Q: What does r2SCAN + SOC give for conduction electrons in calcium hexafluoroarsenate (Ca(AsF6)2) (space group P-4m2)?
A: The Seebeck coefficient at 900 K (doping 1e+18 per cm³) is -615 μV/K, the Seebeck coefficient at 900 K (doping 1e+19 per cm³) is -417 μV/K, the Seebeck coefficient at 900 K (doping 1e+20 per cm³) is -226 μV/K and the Seebeck coefficient at 900 K (doping 1e+21 per cm³) is -71 μV/K.

Task: estimate the r2SCAN + SOC result for electrons in Rb2Hg2PdBr8 (space group C2/m).
Answer: Seebeck coefficient at 900 K (doping 1e+18 per cm³) -723 μV/K, Seebeck coefficient at 900 K (doping 1e+19 per cm³) -525 μV/K, Seebeck coefficient at 900 K (doping 1e+20 per cm³) -325 μV/K and Seebeck coefficient at 900 K (doping 1e+21 per cm³) -116 μV/K